[a collision-limit estimate on CCSD(T)//PBE0-D3(BJ)] gas-phase reaction [YMe3]2 → 2 YMe3 (remark: not checked against measurements): log10 of an upper bound on the high-pressure rate constant in s⁻¹ (200 °C) = -6.4, log10 of an upper bound on the high-pressure rate constant in s⁻¹ (300 °C) = -1.9, log10 of an upper bound on the high-pressure rate constant in s⁻¹ (400 °C) = 1.2
[r²SCAN+rVV10] H-terminated Si(111), reaction Si2H6(g) + H* → SiH3* + SiH4(g) (exchange with a surface group; the molecule's Si atom gives one of its own H atoms to the leaving group, and takes the surface's) at a surface Si atom, 1.15 nm² supercell (remark: not checked against measurements; a higher saddle may lie on the way): activation barrier (from the adsorbed state) = 1.75 eV, transition-state energy (relative to the separated reactants) = 1.56 eV, reverse barrier (from the adsorbed products) = 1.98 eV, overall barrier (largest rise from any state to a later one, desorption included) = 1.75 eV
[DFT (r2SCAN)] 180° polarization domain wall on (31-40) in wurtzite-structure MgSe, IDB*-type boundary kinked every 3½ cells, advancing by displacement of its kinks (remark: not checked against measurements): wall energy = 84 mJ/m², barrier for the whole wall to move one step = 46.2 mJ/m², change in polarization across the wall = 100.4 μC/cm²
[ωB97M-V//r²SCAN+rVV10] amorphous HfO2 surface with 6.7 OH groups per nm² after bis(ethylcyclopentadienyl)ruthenium reacts with O-H* to form O-Ru(EtCp)* and release ethylcyclopentadiene, reaction Ru(EtCp)* + H2 → RuH* + EtCpH, surface cell area 1.19 nm² (remark: not checked against measurements; one patch of a glass that a learned potential made; other bonds change too): reaction energy (from the separated reactants to the separated products) = 2.69 eV
[r²SCAN+rVV10] 3-layer stack of InSe in AbbA BaaB AbbA stacking, stacking notation starts at the bottom, capitals mark anions: spacing between the facing atomic planes of layers 1 and 2 (from the bottom) = 3.163 Å, spacing between the facing atomic planes of layers 2 and 3 (from the bottom) = 3.163 Å
[optB88-vdW//rev-vdW-DF2] CH3CHNHCH3 on the (111) surface of iridium (remark: the same calculation in rev-vdW-DF2 missed its lab check): formation energy (against CH4(g), NH3(g) and H2(g)) = 1.01 eV
[DFT (r2SCAN)] polar o-ZrO2 with 6.25% of the cations replaced by Pb and 3.12% of the O sites left vacant as compensation, unstressed, one Zr30Pb2O62 SQS, +P to −P along the lowest unconstrained path located, 32 f.u. switched (remark: not checked against measurements): switching barrier = 32.8 meV per formula unit
[rev-vdW-DF2] SiH3CH3 adsorbate on Si-terminated RhSi(011) with the MnP structure (lattice axes b < a < c): shortest bond from adsorbate Si to surface Rh = 2.58 Å, shortest bond from adsorbate H to surface Rh = 1.69 Å, C-H bond length within the adsorbate = 1.10 Å, C-Si bond length within the adsorbate = 1.88 Å, longest Si-H bond length within the adsorbate = 1.69 Å